Simulation summary

With r2SCAN+rVV10 with HSE06 band edges, we obtain for a hexagonal hafnium (0001)/tetragonal zinc gallium selenide (100) Schottky contact (remark: this method failed a lab check: a barrier's change between two metals on one substrate) an electron barrier of 1.20 eV and a hole barrier of 1.23 eV.

Calculations on Ia-3 La2O3(110) on F-43m InSb(110) with r2SCAN+rVV10 yield a work of separation of 0.47 J/m², a shortest distance across of 2.10 Å and an interface dipole of -1.47 eV.

With r2SCAN+rVV10, we obtain for cubic HfMo2 (111)/monoclinic yttrium oxyorthogermanate (20-1) (remark: this method failed a lab check: work of separation) a work of separation of 2.58 J/m².

Calculations on PtTa in contact with a-Al2O3 with r²SCAN (remark: a learned potential made the glass; this method failed a lab check: effective work function on HfO₂) yield an effective work function of 4.303 eV.